Simulation summary

vitreous SrTiO$_{3}$, reaction Ti-O + NH3 → Ti-NH2 + H-O of one molecule with one Ti-O bond, typical 1.83 Å Ti–O bond, attacked Ti bonded to 5 O, leaving O to 2 Ti and 2 Sr at angles 90°, 94°, 129° to the bond, in the product; r²SCAN+rVV10 (remark: a learned potential made the glass; other bonds change too; the attacked bond doesn't fully break); net Bader charge of the titanium atom under attack 2.25 e; leaving O Bader charge -1.38 e; AIM charge on the nitrogen atom from the reactant molecule -1.42 e; Bader charge of the transferred hydrogen 0.62 e